interstitially incorporated O close to where the SiO2 film meets the 4H-SiC(11-20) substrate, 7.4 Å into the 4H-SiC from interface 2, bonded to 1 C + 1 Si at charge 0, bonded to 4 Si at charge -2, Fermi level at the VBM of 4H-SiC, against O2 molecules / HISS (remark: one site in one model; not checked against measurements) / formation energy of the defect with charge q = 0: 0.91 eV / formation energy of the defect with charge q = -1: 4.95 eV / formation energy of the defect with charge q = -2: 6.90 eV
reaction MoCp(CO)2(NO)* → Mo(cyclo[CCHCHCHCH])(CO)2(NO)* + H* on Mo(110) precovered with 9.1 CO per nm², slab cell with a surface area of 1.75 nm² / optB88-vdW//rev-vdW-DF2 (remark: the same calculation in rev-vdW-DF2 missed its lab check on clean surfaces' barriers; the barrier may be too high, as the path starts above the reactants' lowest state; the layer rearranges into a higher form than its reference, and a lower one may exist; any barrier to entering the layer is left out) / transition-state energy relative to the gas-phase reactant: -2.02 eV
MgZn3Se4 [P-43m], As on Zn's site, an ordered alloy / HSE06 / PL FWHM (300 K, hole capture, initial charge 0): 0.54 eV
silicon-I, Au-N pair (Au(Si)–N(Si)), lowest formation energy configuration for each q / HSE06 / lowest principal elastic dipole moment at charge -1 and EF = Ev (positive sign: defect expands the lattice): -18.5 eV / middle eigenvalue of the elastic dipole tensor, charge state -1, EF at the valence band maximum (positive for lattice expansion): -9.8 eV / most positive principal value of the elastic dipole tensor for charge state -1, Fermi level pinned at the VBM (positive for an expansive defect): -4.6 eV